| crystal | symmetry | case | method | remark | result | experiment |
|---|---|---|---|---|---|---|
| ZrZn$_{4}$P$_{2}$As$_{2}$ | P4/mmm | - | LAK | - | electronic DOS in a window of about ±0.2 eV centered on the Fermi energy 0.111 states/eV per atom | - |
| rock-salt zirconium(III) nitride | Fm$\bar{3}$m | - | revPBE | - | elastic stiffness coefficient c$_{44}$ 119.8 GPa; Poisson's ratio ν$_{H}$ in the Hill approximation 0.246; longitudinal acoustic velocity (polycrystalline average) 7.847 km/s; transverse acoustic velocity v$_{T}$ in polycrystalline form 4.554 km/s; Debye temperature Θ$_{D}$ from the average sound velocity 652.9 K | C44 138 GPa (rock salt), Poisson's ratio 0.25, Debye temperature 515 K (calorimetric) |
| Sn$_{2}$HfS$_{5}$Se | - | nanosheet | PBE0@PBE | - | theoretical lowest direct band-gap energy E$_{dir}$ 2.620 eV | - |
| VO$_{2}$Br | P4/mmm | - | DFT-PBE | - | electronic DOS in a window of about ±0.2 eV centered on the Fermi energy 0.237 states/eV per atom; Fermi-surface average of v$_{F}$ 2.810 10⁵ m/s | - |
| InBP$_{2}$ | P3m1 | +3% [0001] uniaxial strain, lateral dimensions fixed | DFT-r2SCAN | - | electronic DOS in a window of about ±0.2 eV centered on the Fermi energy 0.079 states/eV per atom; strain energy E$_{s}$ 13.23 meV/atom; σ (uniaxial, tension positive) 7.422 GPa | - |
| Hf$_{3}$PbBa$_{2}$O$_{9}$ | P4/mmm | +0.75% (110) biaxial strain | DFT-PBE | - | strain perpendicular to the (110) plane -0.509 % | - |
| Co$_{2}$LaBaO$_{6}$ | P4/mmm | ferromagnetic order | DFT-PBE | doubtful | maximum local spin moment 1.773 Bohr magnetons | - |
| GeZr$_{2}$O$_{6}$ | C2 | - | DFT-HSE06 | - | theoretical lowest direct band-gap energy E$_{dir}$ 6.201 eV | - |